We ran r2SCAN meta-GGA on substitutional Ca on the Li site in trigonal NbLiO$_{3}$ (1/8 substitution) and found that its cell parameter a is 5.239 angstrom, its c is 13.79 angstrom, its ⟨d$_{NN}$⟩ (dopant site, 6-fold coordination) is 2.359 angstrom and its volumetric strain based on volume per atom is 3.254 %. When BeCdSe2 in Pna21 is calculated with HSE06 hybrid DFT, the cell parameter a is 6.786 angstrom, the lattice parameter b is 8.024 angstrom, the c is 6.516 angstrom, the ρ is 5.229 g/cm^3, the mean nearest-neighbour (NN) spacing is 2.339 angstrom and the minimum atomic pair distance r$_{min}$ is 2.231 angstrom. When substitutional Se on the O site in zinc oxide ZnO (1/24 substitution) is calculated with r2SCAN meta-GGA, the cell parameter a is 3.263 angstrom, the c is 5.266 angstrom, the ⟨d$_{NN}$⟩ (dopant site, 4-fold coordination) is 2.343 angstrom and the volumetric strain based on volume per atom is 2.759 %. We ran r2SCAN meta-GGA on K2BaMo2O8 in R-3m and found that its cell parameter a is 6.002 angstrom and its c is 21.41 angstrom.